Computed values

Crystal & Symmetry & Case & Theory & Remark & Result & observed \\
\hline
Ca$_3$Zr$_2$TiO$_9$ & P3c1, trigonal & - & DFT-HSE06 & - & computed band gap 5.2 eV & - \\
cubic Cs$_2$CuSbCl$_6$ & - & - & DFT-HSE06 & - & computed band gap 1.7 eV & Cs2CuSbCl6 (double perovskite, Fm-3m): optical gap = 1.5 eV (film, 298 K, direct, UV-Vis Tauc plot) \\
Na$_3$Au & Fm$\bar{3}$m, cubic & - & DFT-r2SCAN & - & mass density 4.63 g cm⁻³; formation energy with respect to competing phases 40 meV/atom; E$_{coh}$ 1.84 eV atom⁻¹; DOS at E$_F$ 0.26 per eV per atom & - \\
ScBe2C2 & P-3m1 & - & DFT-r2SCAN & - & bulk resistivity at room temperature 11 μΩ-cm & - \\
NaMnBeGe$_2$ & P4/nmm, tetragonal & - & DFT-r2SCAN & - & total magnetic moment per atom 0.0 Bohr magnetons per atom & - \\
HfZr$_2$ & P6/mmm, hexagonal & - & DFT-PBEsol & - & isochoric thermal pressure coefficient γ$_V$ at 300 K calculated with PBEsol 2.32 MPa/K & - \\
rhombohedral NaScS2O8 & R3, no. 146 & - & r2SCAN, of the electrons alone, at long wavelengths & - & n$_{max}$ − n$_{min}$ 0.062; optical index n 1.530 & NaScS2O8 (β): refractive index = 1.569 (single crystal, at 589 nm, greatest principal value) \\
BaPdH$_3$ & Cmcm, orthorhombic & - & DFT-r2SCAN & - & mass density 5.65 g cm⁻³; E$_{coh}$ 2.95 eV atom⁻¹; DOS at E$_F$ 0.143 per eV per atom & - \\
Ba$_2$OS & P4/nmm, tetragonal & - & rev-vdW-DF2 & - & formation energy per atom -2.4 eV atom⁻¹ & - \\
Cs$_4$RbAu$_2$Cl$_3$ & P4/mmm, tetragonal & - & r2SCAN+rVV10 & - & total magnetic moment per atom 0.0 Bohr magnetons per atom & - \\
LiCaCeIr$_3$ & R3m, rhombohedral & - & PBEsol with the coupling to phonons & - & electronic heat capacity coefficient γ$_{el}$ 17.81 mJ/(mol K²) & - \\
Si$_2$B$_2$O$_7$ & P1, triclinic & - & r2SCAN+rVV10 & - & min ω$_{opt}$(Γ) 83 cm^-1; highest Γ-point phonon frequency including LO–TO splitting 1525 cm^-1 & - \\
Li$_2$SnF$_6$ & P$\bar{3}$1m, trigonal & - & r2SCAN, of the electrons alone, at long wavelengths & - & n$_{max}$ − n$_{min}$ 0.002; optical index n 1.477 & - \\
NbNiGa & Cmcm, orthorhombic & - & DFT-r2SCAN & - & mass density 8.80 g cm⁻³; E$_{coh}$ 5.06 eV atom⁻¹; DOS at E$_F$ 0.64 per eV per atom & - \\
CsBC$_5$ & Amm2, orthorhombic & - & DFT-r2SCAN & - & total magnetic moment per atom 0.0 Bohr magnetons per atom & - \\
HoAlSiO & P4/nmm & - & DFT-r2SCAN & - & mass density 5.70 g cm⁻³ & - \\
K2HfF6 & C2/c & - & DFT-r2SCAN & - & average volume per atom 14 Å³/atom & - \\
chalcopyrite CdSnP$_2$ & I$\bar{4}$2d, tetragonal & - & a learned potential, harmonic, on a structure that the potential relaxed and DFT didn't & - & frequency of the softest zone-centre optic mode with a machine-learning interatomic potential (negative when imaginary) 58 cm^-1; highest Γ-point phonon frequency without LO-TO splitting (machine-learning potential) 360 cm^-1; minimum phonon frequency over cell-doubling q-points with a machine-learned interatomic potential (negative values denote imaginary frequencies) 49 cm^-1; imaginary soft-mode frequency from an ML potential (most negative value, 0 if none) 0 cm^-1; phonon ω$_{max}$ (MLIP) 370 cm^-1; mean phonon frequency ⟨ω⟩ (MLIP) 207 cm^-1 & - \\
Rb4BaSb2 & R-3m & - & DFT-HSE06 & - & computed band gap 1.2 eV & - \\
RaZn$_2$As$_2$ & I4/mmm, tetragonal & - & r2SCAN+rVV10 & - & electron DOS mass 0.32 m₀; smallest principal value of the conduction-band effective mass tensor 0.18 m₀; maximum directional electron effective mass 1.13 m₀; CB to CB+1 separation ΔE at the CBM k-point 0.94 eV; hole density-of-states effective mass 0.45 m₀; minimum eigenvalue of the hole effective-mass tensor 0.15 m₀ & - \\
Sm3Ga5HfO14 & P1 & - & DFT-r2SCAN & 4f levels left out & computed band gap 4.2 eV & - \\
YPt$_2$Al$_2$ & I4/mmm, tetragonal & wavelength: 633, thickness: 10 & DFT-PBEsol & - & b* color value (+ yellow, − blue) 20; chroma C* 20; total solar absorptance of a smooth, flat surface 32 %; light transmittance τ$_v$ of a layer of thickness 10 nm under daylight illumination 40 %; spectral bandwidth of optical hyperbolicity 0.00 eV; reflectivity difference ΔR between polarisations at λ = 633 nm 2 points & - \\
HgCdTi2O6 & Pmn21 & - & r2SCAN with independent particles and HSE06's gap, where absorption reaches 1 per μm & 0.56 eV above the gap & E(α = 1 μm⁻¹) 3.67 eV & - \\
GeP$_2$ & Pbam, orthorhombic & - & DFT-r2SCAN & - & mass density 3.29 g cm⁻³; E$_{coh}$ 3.57 eV atom⁻¹ & - \\
KBr3 & Pnnm & - & r2SCAN+rVV10 & - & mass density 3.46 g cm⁻³; formation energy with respect to competing phases 15 meV/atom; E$_{coh}$ 2.36 eV atom⁻¹ & - \\
Hg$_3$(BF$_4$)F & I$\bar{4}$, tetragonal & - & DFT-HSE06 & - & computed band gap 2.9 eV & - \\
CaYPd$_2$ & Fm$\bar{3}$m, cubic & - & r2SCAN, for the best-conducting or the mean polarisation & - & lowest plasmon energy for the most conductive or the average polarisation 10.19 eV & - \\
Zr$_3$Mo$_2$Ga$_3$B & P6$_3$/mcm, hexagonal & - & a learned potential, quasi-harmonic to first order, on a structure that the potential relaxed and DFT didn't & - & thermal expansion coefficient along the c axis at 300 K from a machine-learned potential 5.0 ×10⁻⁶ K⁻¹ & - \\
KRu2As2 & I4/mmm & - & r2SCAN+rVV10 & - & transport spin polarisation P$_t$ (negative for minority spin) 0.0 %; root mean square Fermi velocity 4.69 10⁵ m/s; smallest principal plasma frequency 2.16 eV; ρλ figure of merit 18.0 10⁻¹⁶ Ω m²; resistivity times electron mean free path along the axis where the product is smallest 13.7 10⁻¹⁶ Ω m²; highest ρλ among the transport axes 49.3 10⁻¹⁶ Ω m² & - \\
Na4In2H & Cmmm & - & r2SCAN+rVV10 & - & ratio of the second-largest to the largest principal plasma energy 0.85 & - \\
LaCo$_2$Ge$_2$ & I4/mmm, tetragonal & - & DFT-r2SCAN & - & average volume per atom 17 Å³/atom & - \\
InGaTe2 & R3m & - & DFT-r2SCAN & - & mass density 5.27 g cm⁻³; formation energy with respect to competing phases 25 meV/atom; E$_{coh}$ 2.88 eV atom⁻¹ & - \\